Calculated properties

[r2SCAN+U] Mn2SrF6 (Pnma, #62), (100) slab: surface energy = 0.66 J/m2